Computed values

Cd<sub>2</sub>Zn<sub>5</sub>Cl<sub>12</sub> (P1)
functional: r²SCAN+rVV10
magnetization M: 0.0 μ_B/atom

CoNiBeSi (F-43m)
functional: DFT-r2SCAN
magnetization M: 0.3 μ_B/atom

Th<sub>3</sub>PaC<sub>4</sub> (Cm)
functional: DFT-r2SCAN
magnetization M: 0.0 μ_B/atom

La3Cu3Sb4 (R-3m)
functional: r²SCAN+rVV10
magnetization M: 0.0 μ_B/atom

Ta<sub>2</sub>FeRu<sub>3</sub>Al<sub>2</sub> (P-4m2)
functional: DFT-r2SCAN
magnetization M: 0.0 μ_B/atom

V3C2 (R-3c)
functional: DFT-PBEsol
magnetization M: 0.0 μ_B/atom

WMoO6 (P21/m)
functional: r²SCAN+U
magnetization M: 0.0 μ_B/atom

Sr<sub>24</sub>MoSi<sub>7</sub>O<sub>7</sub>N (P1)
functional: r²SCAN+rVV10
magnetization M: 0.1 μ_B/atom

Ba2Cd2As2S (R-3m)
functional: r²SCAN+rVV10
magnetization M: 0.0 μ_B/atom

Ta<sub>2</sub>W<sub>3</sub>Sn (P4/nmm)
functional: DFT-r2SCAN
magnetization M: 0.0 μ_B/atom

B-type gadolinium pyrosilicate
functional: DFT-r2SCAN
remark: the magnetic order is undecided
magnetization M: 0.0 μ_B/atom

ScH<sub>2</sub>I (P2<sub>1</sub>/m)
functional: DFT-r2SCAN
magnetization M: 0.0 μ_B/atom

CsLiLa<sub>2</sub>Th<sub>5</sub>Sb<sub>8</sub> (P3m1)
functional: r²SCAN+rVV10
magnetization M: 0.0 μ_B/atom

calcium chloride (Pa-3)
functional: DFT-r2SCAN
magnetization M: 0.0 μ_B/atom

YMgO (Cmce)
functional: DFT-r2SCAN
magnetization M: 0.0 μ_B/atom

BaY<sub>2</sub>MnO<sub>5</sub> (Pnma)
functional: r²SCAN+U
magnetization M: 0.0 μ_B/atom

AuTi6O12Cl (C2/c)
functional: DFT-HSE06
magnetization M: 0.0 μ_B/atom

CaAl2Si2O7(OH)2·H2O (Pna21)
functional: DFT-r2SCAN
magnetization M: 0.0 μ_B/atom

ScCu<sub>2</sub>Si<sub>2</sub> (I4/mmm)
functional: DFT-r2SCAN
magnetization M: 0.0 μ_B/atom

Y<sub>4</sub>N<sub>3</sub> (R-3m)
functional: r²SCAN+rVV10
magnetization M: 0.0 μ_B/atom

KSc<sub>2</sub>Hf<sub>3</sub>B<sub>8</sub>O<sub>2</sub> (P-6m2)
functional: DFT-r2SCAN
magnetization M: 0.0 μ_B/atom

KMgBi (Pnma)
functional: DFT-r2SCAN
magnetization M: 0.0 μ_B/atom

Ba<sub>7</sub>Nb<sub>2</sub>O<sub>12</sub> (R32)
functional: DFT-r2SCAN
magnetization M: 0.0 μ_B/atom

Co<sub>28</sub>Ni (I-43m)
functional: DFT-r2SCAN
magnetization M: 1.8 μ_B/atom

Sr<sub>2</sub>Hf<sub>3</sub>N<sub>5</sub> (P2<sub>1</sub>/m)
functional: DFT-r2SCAN
magnetization M: 0.0 μ_B/atom

TaSe3 (P21/m)
functional: optB86b-vdW
magnetization M: 0.0 μ_B/atom

rock salt lead(II) selenide (Fm-3m)
functional: r²SCAN+rVV10
magnetization M: 0.0 μ_B/atom

orthorhombic MgRb₂Se₂SiTe₂ (Fmm2)
functional: r²SCAN+rVV10
magnetization M: 0.0 μ_B/atom

SnV2I6 (R3m)
functional: r²SCAN+rVV10
magnetization M: 0.7 μ_B/atom

RbWO3 (Fd-3m)
functional: r²SCAN+rVV10
magnetization M: 0.2 μ_B/atom

TaNbSnC (P6<sub>3</sub>/mmc)
functional: DFT-r2SCAN
magnetization M: 0.0 μ_B/atom

rhombohedral Ba₈Cr₇ThF₄₈ (R3̄)
functional: DFT-HSE06
remark: the magnetic order is undecided
magnetization M: 0.2 μ_B/atom